Computed values

Q: What does HSE06 (partly with r²SCAN force constants) + T-matrix and Boltzmann transport give for Na_{Ga} in GaN (charge +1, 3 unpaired electrons, no free-carrier scattering, 1e20 defects/cm³, averaged over directions) (remark: the same calculation in r2SCAN missed its lab check on dopants that give free carriers; the defect's scattering is probably a little low; leaves out scattering by the defect's spin or reorientation; the change in the bonds probably reaches beyond the atoms calculated; from a small supercell, whose images affect the defect strongly)?
A: The k_L (T = 200 K) is 115 W/(m K), the k_L (T = 400 K) is 69.3 W/(m K) and the k_L (T = 600 K) is 52.4 W/(m K).

Task: estimate the r²SCAN + T-matrix and Boltzmann transport result for Co_{Ge} in Ge (neutral, 1 unpaired electron, 1e20 defects/cm³) (remark: this method missed its lab check; leaves out scattering by the defect's spin or reorientation).
Answer: k_L (T = 200 K) 46.4 W/(m K), k_L (T = 400 K) 27.1 W/(m K) and k_L (T = 600 K) 19.4 W/(m K)

Q: What does HSE06 (partly with r²SCAN force constants) + T-matrix and Boltzmann transport give for Co on Zn's site in wurtzite ZnO [P63mc] (charge +1, 4 unpaired electrons, no free-carrier scattering, 1e20 defects/cm³, averaged over directions) (remark: the same calculation in r2SCAN missed its lab check on dopants that give free carriers; the defect's scattering is probably a little low; leaves out scattering by the defect's spin or reorientation; the change in the bonds probably reaches beyond the atoms calculated)?
A: The k_L (T = 200 K) is 81.2 W/(m K), the k_L (T = 400 K) is 34.5 W/(m K) and the k_L (T = 600 K) is 21.0 W/(m K).